GGA-PBEsol predicts that LuNiSi2 (Cmcm, no. 63) (r²SCAN meta-GGA geometry, axes labelled b, c, a from longest to shortest) has an a-axis ρ₀λ figure of merit in the constant-mean-free-path approximation of 12.3 ×10⁻¹⁶ Ω m², a ρ₀λ product along b (constant mean free path approximation) of 18.0 ×10⁻¹⁶ Ω m², a c-axis ρ₀λ figure of merit in the constant-mean-free-path approximation of 12.2 ×10⁻¹⁶ Ω m² and a resistivity-mean free path product ρλ in the constant-λ approximation (from the orientationally averaged conductivity) of 13.7 ×10⁻¹⁶ Ω m².
r²SCAN on r²SCAN+rVV10 geometries predicts that the reaction Si-O + H2 → Si-H + H-O of one molecule with one Si-O bond in amorphous Si28B6P4O75 (BPSG, 3 B : 2 P : 14 Si) (local geometry of one site selected for a low transition state: Si–O 1.61 Å, Si–O–Si 149°, 4 O nearest neighbours at the attacked Si, 2 Si at the leaving O) (remark: not checked against measurements; the glass is a bond-switching model) has a ΔE(free molecule + empty glass → pre-reaction complex) of 0.22 eV.
r²SCAN+rVV10 gives the reaction [C2H3O2]* + MoF6 → F* + [C2H3O2]MoF5* at a full inhibitor layer of acetic acid (bound by AcOH + OH* → C2H3O2* + H2O; 5.4 per nm²), less one molecule per cell, on amorphous Al2O3 with 7.2 OH/nm² (supercell area of 1.11 nm²) (remark: not checked against measurements; one patch of a glass that a learned potential made; the reference layer relaxed to a lower form; the slab has a lower form) a reaction energy before product desorption, relative to the separated reactants of 0.06 eV.
HSE06 on r²SCAN geometries gives an O atom (bonded to 2 In and 2 Ga; 3.80 Å from the defect) at interstitial H (charge -1; as a hydroxyl; nearest metals Ga at 2.3 Å, In at 2.6 Å, Ga at 2.7 Å, In at 3.0 Å and Ga at 3.5 Å) in amorphous In-Ga oxide (In:Ga = 2:1) (remark: such values missed their lab check; a learned potential made the glass; it may ionize in a larger cell; metals trap two of the electrons, and in HSE06 such forms are almost never as stable as charge +1; includes a lasting rearrangement of the glass) a ¹⁷O quadrupole coupling C_Q (eQV_zz/h) of -2.13 MHz.
LDA on r²SCAN+rVV10 geometries predicts that Sc_Al at the 180° (21-30) domain wall in wurtzite AlN (IDB* domain wall, kink-to-kink distance 2½ cells, step carried by the kinks already present, charge state q = 0, planar defect density of 1 per 123 Å² of wall) (remark: not checked against measurements) has an energy barrier for the DW to step through the point defect, easy direction of motion of 1.227 eV, a domain-wall step barrier through the defect, harder direction of 1.235 eV, a highest overall energy barrier for domain-wall motion past the defect in the easier direction of 1.544 eV, an overall DW propagation barrier across the defect site (harder direction) of 1.617 eV and a domain-wall motion barrier without the defect, for the same wall area of 1.448 eV.
scalar-relativistic PBE0 gives an isolated pair of neutral Co and Ir atoms (lowest electronic state found, relative to the separate atoms) (remark: not checked against measurements; lacks spin-orbit coupling, which matters here) a two-body interaction energy at 1.6 Å separation of 4.474 eV, a two-body interaction energy at 1.8 Å separation of -0.417 eV and a two-body interaction energy at 2 Å separation of -1.828 eV.
transition-state theory on r²SCAN+rVV10 gives dicarbonyl(cyclopentadienyl)(ethyl)ruthenium adsorbed on a full inhibitor layer of acetic acid (bound by AcOH + NH2* → C2H3O2* + NH3; 4.3 per nm²), less one molecule per cell, on amorphous Si3N4 with 4.3×10¹⁴ cm⁻² NH2 and 4.3×10¹⁴ cm⁻² NH (lateral cell area 1.16 nm², under 10 Pa of gas) (remark: not checked against measurements; one patch of a glass that a learned potential made; the slab has a lower form; with estimated vibrations) a common logarithm of the fraction of sites occupied by the intact molecule at equilibrium at 250 °C, disregarding reactions of -6.6.
ωB97M-V with measured sublimation enthalpies and rev-vdW-DF2's formation energy of the solid predicts that the reaction NiCp2(g) + 2/3 Si3H8(g) → NiSi2(s) + 2 CpH(g) + 5/3 H2(g) (remark: this method missed its lab check) has a heat of reaction at 298 K (ΔH) of -2.34 eV.
rev-vdW-DF2 gives HCHO* → CH2* + O* on Rh(211) (remark: this method missed its lab check) a transition-state energy relative to the adsorbed reactant of 0.94 eV and an apparent activation energy relative to the gas-phase reactant of -0.50 eV.
r²SCAN on r²SCAN+rVV10 geometries predicts that a C atom (in C5H8O2; bonded to 2 C and O) of reacted acetylacetone (enol) (inserted into a surface Si-Si bond) on Si(100)-(2×1) with every dimer capped by one NH2 and one H, the NH2 groups aligned on one side of the row (adsorbate coverage of 0.85 per nm²) (remark: other products may be lower) has a ground-state partial charge on C from Bader analysis of 0.37 e, a Q_Bader of C (final state, incl. core-hole charge) of -0.62 e and a ΔN_Bader of the adsorbate (core-hole state minus ground state, overestimates charge transfer) of 0.23.
LDA gives rutile TiO2 with 1 La for Ti and 1 F for O in 8 formula units (lowest arrangement found, stress-free, space group P1, the ideal rutile cell's axes a ≤ b, single domain at 0 K and fixed strain) (remark: the same calculation in r2SCAN+rVV10 missed its lab check; the rutile cell is partly reconstructed; the cell is polar, so this may be a frozen ferroelectric's response; undoped rutile TiO2 comes out much too soft) a Tr(ε_static)/3 of 34.1, a static dielectric tensor component ε_aa of 29.2, a static dielectric constant along b of 29.7 and a static dielectric constant along c of 43.5.
r²SCAN+rVV10 gives Ti-doped monoclinic Hf0.5Zr0.5O2 (P21/c) with 12.5% of cation sites substituted (coherent with the (001) plane of the polar phase at +2% biaxial strain, in its own most stable orientation, one SQS supercell (Hf14Zr14Ti4O64)) a Q_Bader(Ti), mean of 2.35 e, a Q_Bader(Hf), mean of 2.72 e, a Q_Bader(Zr), mean of 2.68 e and a Q_Bader(O), mean of -1.33 e.
transition-state theory on ωB97M-V//r²SCAN+rVV10 predicts that MoO2Cl2 adsorbed on a full inhibitor layer of ethanol (bound by EtOH + OH* → C2H5O* + H2O; 4.5 per nm²), less one molecule per cell, on hydroxylated monoclinic ZrO2(-111), with 4.5 bridging OH per nm² (1.33 nm² cell, gas at 10 Pa) (remark: not checked against measurements; with estimated vibrations) has a common logarithm of the fraction of sites occupied by the intact molecule at equilibrium at 400 °C, disregarding reactions of 0.0.
rev-vdW-DF2 predicts that (10-11)-oriented, silicon-terminated hexagonal MoSi2 with an atomic hydrogen overlayer (A = 1.07 nm²) has a work function for an areal density of 0.9 adsorbates per nm² of 4.95 eV, a mean atoms-in-molecules (Bader) net charge per adsorbate at 0.9 per square nanometre of -0.57 e, a work function for an areal density of 3.7 adsorbates per nm² of 4.73 eV, a mean atoms-in-molecules (Bader) net charge per adsorbate at 3.7 per square nanometre of -0.58 e, a work function for an areal density of 5.6 adsorbates per nm² of 4.82 eV and a mean atoms-in-molecules (Bader) net charge per adsorbate at 5.6 per square nanometre of -0.59 e.
optB88-vdW//r²SCAN+rVV10 gives the reaction MoCl5 → MoCl4* + Cl* at a full inhibitor layer of pentanenitrile (bound by BuCN → C5H8N* + ½ H2; 2.7 per nm²), less one molecule per cell, on bare (110) face of tungsten (supercell area of 1.48 nm²) (remark: not checked against measurements; other bonds change too) a reaction energy before product desorption, relative to the separated reactants of -5.72 eV.
B2GP-PLYP-D3(BJ)//ωB97X-D3(BJ) gives the gas-phase dissociative ionization e⁻ + GeMe3(OAc) → GeMe2(OAc) + CH3⁺ + 2 e⁻ (remark: not checked against measurements) a minimum energy thermochemically required for the reaction at 0 K of 13.22 eV.